Task: estimate the DFT (r2SCAN) result for the tetragonal (P42/nmc) phase of HfO2 doped with Li on 6.25% of cation sites, with 4.69% of the O sites vacant for charge compensation (unstressed, disorder represented by a single Hf30Li2O61 quasirandom cell) (remark: not checked against measurements; the tetragonal cell is distorted, and is tetragonal only on average).
Answer: pseudocubic short-axis length 5.088 Å, median of the three pseudocubic lattice parameters 5.100 Å and long-axis lattice parameter of the pseudocubic cell 5.112 Å

Task: estimate the optB88-vdW//rev-vdW-DF2 result for CH3CH2O adsorbed on Ru(0001) precovered with 1.3 dmpd per nm² (1.59 nm² cell, dmpd: 2,4-dimethylpentadienyl) (remark: the same calculation in rev-vdW-DF2 missed its lab check on clean surfaces; the clean surface's cell may differ in width).
Answer: E_ads − E_ads(clean surface), positive if weaker 0.15 eV

Task: estimate the r²SCAN+rVV10 result for the reaction O-H* + Ga(NEt2)3 → O-Ga(NEt2)2* + HNEt2 (first ligand exchange) on hydroxylated β-Ga2O3(010), with 5.8 terminal OH and 5.8 bridging OH per nm² (1.37 nm² cell) (remark: not checked against measurements; other bonds change too).
Answer: reaction energy ΔE, separated reactants → separated products -0.01 eV and E_des (product) 1.73 eV

Task: estimate the DFT (r2SCAN) result for Cu replacing Ga at a full screw dislocation in GaAs in F-43m, #216 (Burgers vector 1/2⟨110⟩, line along ⟨110⟩, core structure: glide set, reconstructed with a double period, one defect per 16.0 Å of line) (remark: not checked against measurements).
Answer: core-site defect level (0/-1) above bulk E_v 0.46 eV, core-site defect level (-1/-2) above bulk E_v 0.64 eV, ε(+1/0) − E_VBM in the bulk 0.01 eV, ε(0/-1) − E_VBM in the bulk 0.12 eV and ε(-1/-2) − E_VBM in the bulk 0.40 eV

Task: estimate the rev-vdW-DF2 result for the band of the symmetric C-H stretch of CH3 bonded to Si (3 modes per cell) at the reacting site before the step O-SiMe3* + [AlMe2(OiPr)]2 → O-Al2Me3(OiPr)2* + SiMe4 (earlier: SiMe3(NMe2) binds at O-H and loses NMe2 as HNMe2) on SiO2(101) (α-cristobalite, 4.9 single silanols/nm²) (1.6 nm² per periodic cell) (remark: not checked against measurements).
Answer: infrared band strength per cell for out-of-plane polarisation 2.5 km/mol

Q: What does binary-encounter-Bethe (BEB) theory on G0W0 levels//ωB97X-D3(BJ) give for gaseous Fe(OAc)3 (name: tris(acetato)iron) (remark: not checked against measurements)?
A: The total electron ionization cross section at 100 eV is 26.3 Å², the total electron ionization cross section at 200 eV is 22.5 Å², the total electron ionization cross section at 500 eV is 14.1 Å² and the total electron ionization cross section at 1000 eV is 8.77 Å².

Q: What does HSE06 on r²SCAN geometries give for a Zn atom (bonded to 4 O; to 5 O without the defect; 2.87 Å from the defect) at interstitial H (charge -1; as H on metal; nearest metals In at 1.8 Å, In at 2.0 Å, Zn at 2.9 Å, Zn at 3.1 Å and In at 3.4 Å) in amorphous In-Zn oxide (In:Zn = 2:1) (remark: such values missed their lab check; a learned potential made the glass; usually not the lowest form at this charge; the sign means little, as η is near 1)?
A: The ⁶⁷Zn NQCC (C_Q) is -24.0 MHz.

Task: estimate the rev-vdW-DF2 result for a bilayer of ZrSSe (Se-Zr-S from the bottom) on HfSe2 sliding from AbC AbC to AbC BcA stacking (sites lettered from the bottom, anions in capitals, strained to a common lattice) (remark: not checked against measurements; sensitive to the choice of valence shells).
Answer: AbC AbC-stacked interlayer binding energy 20.38 meV Å⁻², interlayer sliding barrier out of the AbC AbC stacking 37.09 meV per unit cell, sliding barrier per area out of AbC AbC stacking 3.089 meV Å⁻², sliding activation energy out of AbC BcA stacking 2.75 meV per unit cell and peak interlayer shear stress out of AbC AbC stacking 559 MPa

Task: estimate the detailed balance with unit sticking on RPBE//rev-vdW-DF2 result for CHCOH adsorbed on Al/Cu-terminated η2-CuAl(001) (axes b < c < a) (remark: the same calculation in rev-vdW-DF2 missed its lab check on binding energies).
Answer: base-10 logarithm of the desorption rate constant in s⁻¹ at 200 °C -3.6, base-10 logarithm of the desorption rate constant in s⁻¹ at 300 °C 0.1 and base-10 logarithm of the desorption rate constant in s⁻¹ at 400 °C 2.7

Task: estimate the HSE06 on r²SCAN geometries result for an O atom (neighbours In at 2.03 Å (which has 4 O), Ga at 2.12 Å (4 O), In at 2.15 Å (6 O), In at 2.28 Å (5 O); 2.33 Å from the defect) at an O vacancy holding one H (charge +1; as H on metal; the missing O was bonded to 1 In, 1 Ga and 1 Zn; nearest metals Ga at 1.8 Å, Zn at 1.9 Å, In at 2.3 Å, Ga at 3.2 Å and Ga at 3.5 Å) in amorphous oxide with a metal composition of In:Ga:Zn = 3:2:1 (remark: such values missed their lab check; a learned potential made the glass).
Answer: NQCC C_Q for ¹⁷O -2.21 MHz and electric field gradient asymmetry parameter 0.77

Task: estimate the RPBE//rev-vdW-DF2 result for the loss of one O atom from adsorbed HCOOH to the Rh(111) surface, leaving CHOH* and O*, at a PF3 precoverage of 3.0 per nm² (slab cell with a surface area of 1.01 nm²) (remark: the barrier may be too high, as the path starts above the reactants' lowest state).
Answer: forward barrier E_a,fwd, referenced to the adsorbed reactant 1.29 eV

Q: What does harmonic transition-state theory on optB88-vdW//rev-vdW-DF2 give for the reaction SiH3N(CH3)2* → SiH2N(CH3)2* + H* on Ru/Si-terminated CsCl-type RuSi(110) precovered with 7.2 Cl per nm² (0.97 nm² cell) (remark: the same calculation in rev-vdW-DF2 missed its lab check on clean surfaces' barriers; the surface itself rearranges; the layer rearranges into a higher form than its reference, and a lower one may exist; the barrier may be too high, as the path starts above the reactants' lowest state; may be too fast, as any rise to the separated fragments isn't counted)?
A: The log10 k_f(200 °C) in s⁻¹ is 6.5, the log10 k_f(300 °C) in s⁻¹ is 7.7 and the log10 k_f(400 °C) in s⁻¹ is 8.5.